First-principles data

## wurtzite aluminum nitride, Ca at the Al position adjacent to Zr at the Al position, charge -1, spin 1/2, about Cs symmetry, nucleus: Al with 4 N at 1.89 to 1.90 Å, 5.29 Å from the atom with the most spin
DFT-HSE06 results
aluminum-27 nuclear quadrupole coupling eQV_zz/h: 2.06 MHz
nuclear quadrupole coupling asymmetry η: 0.42
net unpaired spin inside the atomic Voronoi polyhedron: 0.002 electrons
l = 0 projected spin population in the atom's PAW sphere: 0.001 electrons
N_p↑ − N_p↓ in the atom's PAW sphere: 0.001 electrons